{"formula": "zircon-type HfSiO₄", "case": "complex formed by Al replacing Si and N replacing O (Al_Si–N_O), charge +1, spin 1/2, about C1 symmetry, nucleus: Si with 4 O at 1.60 to 1.75 Å, 2.55 Å from the atom with the most spin", "xc": "r2SCAN on HSE06 geometries", "remark": "this charge is never the stable one; the isotropic part lacks core polarization", "Si-29 contact hyperfine constant [MHz]": -26.8, "²⁹Si anisotropic hyperfine parameter b (with A∥ = a + 2b) [MHz]": -3.16}
{"formula": "the aqueous cleavage of the Si-N bond of Si(NHSiH3)2(NH2)-NH2 (a cluster model of silicon nitride) by OH⁻ with N(CH3)4⁺", "case": "3 further explicit waters, etchant at 1 mol/L, its parts already together, associative path", "xc": "ωB97M-V/SMD//B3LYP-D4", "remark": "this method missed its lab check; ωB97M-V's Si-N barriers are far below those from measured etch rates", "gas-phase electronic contribution to ΔG‡ at 25 °C [kJ mol⁻¹]": -40.3, "continuum solvation contribution to ΔG‡ at 25 °C [kJ mol⁻¹]": 21.3, "ZPE part of the Gibbs barrier (25 °C) [kJ mol⁻¹]": 10.3, "thermal enthalpy part of the Gibbs energy barrier at 25 °C [kJ mol⁻¹]": -1.8, "-TΔS term in the Gibbs free energy barrier at 25 °C [kJ mol⁻¹]": 60.6}